Formula, Symmetry, System, Method, Remark, Result
tetragonal GeO2, -, "(V(O)–V(O)) defect complex, in its lowest form at each charge", HSE, the supercell may bias an open shell's anisotropy; not checked against measurements, "min eig(P_ij), elastic dipole tensor, q = +1, E_F − E_VBM = 0 (positive for expansion) -4.5 eV; median eigenvalue of P_ij for q = +1 and E_F = E_v (positive = lattice expansion) 11.1 eV; P_max(q = +1, E_F = E_VBM), largest eigenvalue of the elastic dipole tensor (positive = expansion) 13.7 eV"
clean Ru(0001) surface, -, "reaction AlEt3 → AlEt2* + Et* (AlEt3 = triethylaluminium) at a full inhibitor layer of (dimethylamino)trimethylsilane (bound by SiMe3(NMe2) → SiC5H14N* + ½ H2; 1.9 per nm²), less one molecule per cell,, 1.57 nm² cell, gas at 10 Pa", transition-state theory on rev-vdW-DF2//r2SCAN+rVV10, not checked against measurements; other bonds change too; with estimated vibrations, "log k_b (base 10, backward reaction, s⁻¹) at 250 °C 9.4"
gas-phase reaction SnH(NMe2)3 → SnH(NMe2)2 + NMe2, -, -, CCSD(T)//PBE0-D3(BJ), not checked against measurements, bond dissociation enthalpy (BDE) at 298 K 254.6 kJ/mol
"CO2(ads) on a-SiO2, Si-CH3 site density 4.1 /nm²", -, "coverage 0.69 per nm², reacted: C2H3O2 (with CH3 from the surface, on Si)", RPBE-D3//r2SCAN+rVV10, "not checked against measurements; one small patch, and a learned potential made the glass; other products may be lower", adsorption energy of the reacted state relative to the gas-phase molecule (negative if exothermic) -0.42 eV
4-layer WSe2 slab with the stacking sequence AbA BcB CbC BaB, -, "sites lettered from the bottom, anions in capitals", HSE06-D3(BJ) on r2SCAN+rVV10 geometries, not checked against measurements, potential step (top vacuum minus bottom vacuum) -90.3 mV; out-of-plane 2D polarisation (positive upwards) -0.800 pC/m
Ni-for-Se substitution in a freestanding 1T-phase PtSe2 monolayer, -, -, HSE, an unsure charge correction; such values missed their lab check, (-/2-) double acceptor level above the valence band 2.25 eV; (-/2-) double acceptor level below the conduction band -0.27 eV; vacuum-aligned ε(-1/-2) -3.88 eV
oxygen vacancy near the a-SiO2/a-InGaZnO4 interface, -, "1.2 Å into the amorphous InGaZnO4 from interface 2, at a site bonded to 3 In", HISS, one site in one model; one charge is only metastable; the glass itself may hold the carrier; an unsure charge correction; the same calculation in HSE06 missed its lab check, thermodynamic transition level ε(0/-1) relative to the valence band maximum of amorphous InGaZnO4 4.28 eV
"hydroxylated (-111) surface of monoclinic ZrO2, with 4.5 bridging OH groups per nm²", -, "MoO2Cl2 adsorbed on a full inhibitor layer of bis(dimethylamino)dimethylsilane (bound by SiMe2(NMe2)2 + H* → SiC4H12N* + C2H7N; 2.3 per nm²), less one molecule per cell,, 1.33 nm² cell, gas at 10 Pa", transition-state theory on HSE06-D3(BJ)//r2SCAN+rVV10, not checked against measurements; with estimated vibrations, "log10 of the fractional coverage of physisorbed or chemisorbed intact molecules in equilibrium with the gas at 400 °C, not counting reactions 0.0"
amorphous In-Zn-O with In:Zn = 2:1, -, "In atom (bonded to 5 O; 3.66 Å from the defect) at interstitial H (charge -1; as H on metal; nearest metals In at 1.8 Å, In at 1.9 Å, Zn at 2.9 Å, In at 3.0 Å and Zn at 3.4 Å)", r²SCAN, "not checked against measurements; a learned potential made the glass; usually not the lowest form at this charge; without the cell's charged background, about 0.2 eV higher per unit of positive charge; with the core hole its sign may differ", "In 1s BE shift (initial state only) vs. mean In BE of the defect-free film -0.12 eV; ΔE_B(In 1s, initial state) with respect to the same site in the defect-free cell -0.01 eV"
6-atom Ti cluster on a single sheet of h-BN, -, lowest heaped or upright form, r2SCAN+rVV10, -, minimum Ti–Ti distance within the cluster 2.33 Å; distance to the nearest surface N atom 2.17 Å; Bader charge transfer from the cluster to the support (positive when the cluster loses electrons) 1.94 e; Hirshfeld-partitioned net spin moment on the supported cluster 0.1 μB; energy to detach the cluster from the support with its shape held frozen (positive if bound) 3.71 eV
splitting of chemisorbed AlH3F into adsorbed AlH3 and a fluorine adatom on Al-terminated Al3Ti(110), -, -, optB88-vdW//rev-vdW-DF2, this method puts whole depositions too far uphill, ΔE_r (each adsorbed species calculated separately) 0.25 eV
monoclinic β-Ga2O3 (C2/m) with 4.17% of the Ga atoms replaced by Nb (1.6×10²¹ cm⁻³), -, "periodic array of neutral dopants, site beside 6 O, at the undoped r2SCAN lattice, site symmetry m, no spin-orbit coupling", HSE06 on r2SCAN geometries, "not checked against measurements; dopant states pin the Fermi level, so the carrier count is an estimate", "ΔE on doping (lowest sublevel of the split CB edge, majority spin) -0.210 eV; spectral weight (lowest level of the split CB edge, majority spin) 10 %; doping-induced shift of the second-lowest sublevel of the split conduction band edge (majority spin) 0.156 eV; spectral weight of the second-lowest level into which the conduction band edge splits (majority spin) 86 %"
c-Si, -, "(F(i)–Zn(Si)) defect complex, charge 0, spin 1/2, about Cs symmetry, nucleus: Si with 4 Si at 2.35 to 2.36 Å, 5.77 Å from the atom with the most spin", DD-PBE0 on HSE06 geometries, -, ∫(ρ↑ − ρ↓) dV over the atom's Voronoi cell 0.016 electrons
Cu3AsS4, P-43m, r2SCAN structure, LAK + Boltzmann transport with a constant mean free path, the same calculation in r2SCAN missed its lab check; the mean Hall coefficient's sign depends on the scattering that is assumed, ordinary Hall coefficient R_0 in the weak-field limit at 295 K (negative for electron-like carriers) 13.2 ×10⁻¹⁰ m³/C
polar orthorhombic (Pca21) ZrO2 with Ba on 3.12% of the cation sites and Ta on 6.25% of the cation sites, -, "stress-free, one quasi-random Zr29Ta2BaO64 cell", r2SCAN+rVV10, -, mean Bader net atomic charge on tantalum 3.04 e; mean Bader net atomic charge on zirconium 2.69 e; mean Bader net atomic charge on barium 1.54 e; mean Bader net atomic charge on oxygen -1.34 e
reactant complex of the gas-phase reaction Si(CH3)3(N(CH3)2) + C6H5OH → Si(CH3)3(OC6H5) + HN(CH3)2, -, "singlet; second reactant: a molecular model of a phenolic hydroxyl; surface modeled: an oxidised carbon mask, or a resist", ωB97X-D3(BJ), -, molar entropy at 298 K and 1 bar referenced to the isolated reactants -172.3 J/(mol K); Hirshfeld charge of the first reactant fragment 0.10 e